Calculated properties

formula	space group	case	method	magnetization M [μB per atom]
Co4Pd	R-3m	(11-20) surface, 8.9 Å film	r²SCAN	1.59